Calculated properties

rev-vdW-DF2 run on the reaction HCl* → Cl* + H* on Cu(111) finished: length of the breaking Cl-H bond in the transition state = 1.61 Å, magnitude of the TS imaginary frequency with the slab atoms held fixed = 695 cm^-1, q_ads(TS), net Bader charge = -0.32 e, zero-point energy correction to the forward activation energy = -0.10 eV
rev-vdW-DF2 run on the reaction HCl* → Cl* + H* on Si-terminated IrSi(011) (axes b < a < c) finished: length of the breaking Cl-H bond in the transition state = 1.55 Å, magnitude of the TS imaginary frequency with the slab atoms held fixed = 317 cm^-1, q_ads(TS), net Bader charge = -0.22 e, zero-point energy correction to the forward activation energy = -0.09 eV
rev-vdW-DF2 run on elementary step *HCl → *Cl + *H on the Si-terminated (110) surface of Mo3Si (remark: the saddle is mainly another motion than the bond's breaking) finished: length of the breaking Cl-H bond in the transition state = 1.33 Å, magnitude of the TS imaginary frequency with the slab atoms held fixed = 134 cm^-1, q_ads(TS), net Bader charge = -0.07 e, zero-point energy correction to the forward activation energy = -0.04 eV
rev-vdW-DF2 run on the reaction HCl* → Cl* + H* on Si-terminated C54-TiSi2(111) finished: length of the breaking Cl-H bond in the transition state = 1.44 Å, magnitude of the TS imaginary frequency with the slab atoms held fixed = 84 cm^-1, q_ads(TS), net Bader charge = -0.26 e, zero-point energy correction to the forward activation energy = -0.05 eV